Compound & System & Theory & Remark & ΔE vs. polar Pca21 film [meV per formula unit] \\
\hline
Ca-doped polar orthorhombic Hf$_{0.5}$Zr$_{0.5}$O$_{2}$ (Pca2₁) with Ca on 6.25% of cation sites and charge-compensating vacancies on 3.12% of O sites & in-plane lattice fixed to the polar phase's (001) plane at -2% biaxial strain, most stable orientation of this phase, one Hf$_{15}$Zr$_{15}$Ca$_{2}$O$_{62}$ special quasirandom structure & r2SCAN meta-GGA & not checked against measurements & -24.1 \\
ZrO$_{2}$:Sn (Pca2₁, Sn on 6.25% of cation sites) & in-plane lattice fixed to the polar phase's (001) plane at -2% biaxial strain, most stable orientation of this phase, one Zr$_{30}$Sn$_{2}$O$_{64}$ special quasirandom structure & r²SCAN+rVV10 & not checked against measurements & -20.9 \\